| formula | space group | case | theory | remark | result |
|---|---|---|---|---|---|
| cubic tantalum metal (Ta) | Im-3m | Sb diffusion via vacancies, replacing tantalum, with a tantalum-site vacancy as its partner | RPBE on r2SCAN geometries | not checked against measurements | migration barrier in all three dimensions 0.96 eV; highest saddle-point energy for solute jumps, relative to the most stable solute–vacancy pair 0.48 eV; solute–vacancy binding energy (positive = attractive) 0.48 eV |
| the W vacancy on Si-terminated C11b WSi2(001) | - | ideal cut, lowest-energy termination | RPBE | the same calculation in r2SCAN missed its lab check on pure metals' adatoms; a lower path may exist; may not be converged with the cell's size; this ideal face wouldn't be stable in equilibrium | migration barrier 1.69 eV |